Simulation summary

Formula; Symmetry; Functional; Result
monoclinic Bi6ZnO7(PO4)2; C2; r2SCAN shifted to the HSE06 gap+SOC; "refractive index at 589 nm in a direction 7° from the a axis 2.19; refractive index along the b axis at 589 nm 2.25; refractive index n for 589 nm light polarised almost normal to the a–b plane 2.26"
monoclinic GdRuO4; C2/c; r2SCAN shifted to the HSE06 gap; "refractive index at 589 nm in a direction 55° from the a axis 2.57; principal refractive index at 589 nm approximately along b* 2.65; principal refractive index at 589 nm (axis inclined 18° to c) 3.08"
tetragonal LaAgZnF6; P42nm; r2SCAN shifted to the HSE06 gap; "n_o(589 nm) 1.53; refractive index for 589 nm light polarised parallel to the c-axis 1.57"
triclinic C28H29NO5; P1; r2SCAN+rVV10 shifted to the HSE06 gap; "refractive index at 589 nm in a direction 51° from the a axis 1.67; principal refractive index at 589 nm (axis inclined 8° to c) 1.74; principal refractive index at 589 nm (28° from b) 1.82"
CaLuCuSe2S; Cmcm; r2SCAN shifted to the HSE06 gap; "a-axis refractive index at 589 nm 2.83; refractive index along the b axis at 589 nm 2.79; refractive index for 589 nm light polarised parallel to the c-axis 2.78"
C2H9N4O5P; P-1; r2SCAN+rVV10 shifted to the HSE06 gap; "principal refractive index at 589 nm (axis inclined 47° to c) 1.46; refractive index at 589 nm in a direction 27° from the a axis 1.64; principal refractive index at 589 nm (26° from b) 1.66"
tetragonal PuMg2H7; P41212; r2SCAN shifted to the HSE06 gap; "n_o(589 nm) 2.87; refractive index for 589 nm light polarised parallel to the c-axis 2.86"
orthorhombic Eu(OH)At; Pnma; r2SCAN shifted to the HSE06 gap; "a-axis refractive index at 589 nm 2.12; refractive index along the b axis at 589 nm 2.16; refractive index for 589 nm light polarised parallel to the c-axis 2.10"
AgAlTeSe; Cc; r2SCAN+rVV10 shifted to the HSE06 gap; "principal refractive index at 589 nm (axis inclined 9° to c) 2.82; refractive index along the b axis at 589 nm 2.85; refractive index at 589 nm for light polarized almost perpendicular to the bc plane 2.89"
trigonal Cu2CoGaO4; P-3m1; r2SCAN+U shifted to the HSE06 gap; "n_o(589 nm) 2.78; refractive index for 589 nm light polarised parallel to the c-axis 2.48"
triclinic C15H11AgCl3N5O3; P-1; r2SCAN+rVV10 shifted to the HSE06 gap; "refractive index at 589 nm in a direction 30° from the a axis 1.66; principal refractive index at 589 nm (axis inclined 48° to c) 2.00; principal refractive index at 589 nm (43° from b) 2.04"
Ba4Ta2O9; P-3c1; r2SCAN shifted to the HSE06 gap; "n_o(589 nm) 1.99; refractive index for 589 nm light polarised parallel to the c-axis 1.92"
monoclinic C18H8Ag3N3O3; C2/c; r2SCAN+rVV10 shifted to the HSE06 gap; "refractive index along the b axis at 589 nm 1.77; principal refractive index at 589 nm (axis inclined 4° to c) 2.09; refractive index at 589 nm for light polarized almost perpendicular to the bc plane 2.39"
rhombohedral Sr3Ga2(SeO3)6; R-3c; r2SCAN shifted to the HSE06 gap; "n_o(589 nm) 1.89; refractive index for 589 nm light polarised parallel to the c-axis 1.75"
trigonal CaNi2F6; P-31m; r2SCAN+U shifted to the HSE06 gap; "n_o(589 nm) 1.51; refractive index for 589 nm light polarised parallel to the c-axis 1.49"
Rb3Sr2PaTe6; C2/m; r2SCAN shifted to the HSE06 gap+SOC; "n(589 nm, E ⊥ ab) 2.49; refractive index along the b axis at 589 nm 2.66; a-axis refractive index at 589 nm 2.66"
orthorhombic thallium lead triiodide; Cmcm; r2SCAN+rVV10 shifted to the HSE06 gap; "a-axis refractive index at 589 nm 2.78; refractive index along the b axis at 589 nm 2.69; refractive index for 589 nm light polarised parallel to the c-axis 2.67"
Sb2TeS2; C2/m; r2SCAN+rVV10 shifted to the HSE06 gap; "principal refractive index at 589 nm (axis inclined 56° to c) 3.40; refractive index at 589 nm in a direction 25° from the a axis 4.65; refractive index along the b axis at 589 nm 4.94"
CsInP2O7; P21/c; r2SCAN shifted to the HSE06 gap; "principal refractive index at 589 nm (axis inclined 33° to c) 1.61; refractive index along the b axis at 589 nm 1.62; refractive index at 589 nm in a direction 48° from the a axis 1.63"
orthorhombic KNaSnS3; Cmcm; r2SCAN+rVV10 shifted to the HSE06 gap; "a-axis refractive index at 589 nm 2.27; refractive index along the b axis at 589 nm 2.19; refractive index for 589 nm light polarised parallel to the c-axis 2.20"
CH4NaO7P2Sm; P21/c; r2SCAN+rVV10 shifted to the HSE06 gap; "refractive index at 589 nm in a direction 41° from the a axis 1.67; refractive index along the b axis at 589 nm 1.69; principal refractive index at 589 nm (axis inclined 42° to c) 1.70"
Li4Sm3DyTe8; R-3m; r2SCAN+rVV10 shifted to the HSE06 gap; "n_o(589 nm) 3.35; refractive index for 589 nm light polarised parallel to the c-axis 3.08"
monoclinic C32H32N2O3; C2; r2SCAN+rVV10 shifted to the HSE06 gap; "principal refractive index at 589 nm (axis inclined 18° to c) 1.80; refractive index along the b axis at 589 nm 1.87; refractive index at 589 nm in a direction 13° from the a axis 1.90"
orthorhombic Cu3B6O12·H2O; Fdd2; r2SCAN shifted to the HSE06 gap; "a-axis refractive index at 589 nm 1.82; refractive index along the b axis at 589 nm 1.84; refractive index for 589 nm light polarised parallel to the c-axis 1.79"